According to r²SCAN and HSE06, K<sub>2</sub>CuP<sub>2</sub>O<sub>7</sub> (space group P-42<sub>1</sub>m, no. 113) has a static dielectric constant of 6.